Calculated properties

crystal & case & functional & remark & elastic stiffness coefficient c11 (Voigt notation) [GPa] & elastic stiffness coefficient c12 (Voigt notation) [GPa] & elastic stiffness coefficient c13 (Voigt notation) [GPa] & elastic stiffness coefficient c33 (Voigt notation) [GPa] & elastic stiffness coefficient c44 (Voigt notation) [GPa] \\
\hline
wurtzite Al$_{0.67}$Sc$_{0.33}$N with substitutional Mg (2.08% of cations) and substitutional O (2.08% of anions) & zero stress, one Al$_{31}$Sc$_{16}$MgN$_{47}$O special quasirandom structure (SQS), single-domain & r²SCAN+rVV10 & not checked against measurements & 309 & 151 & 135 & 198 & 103 \\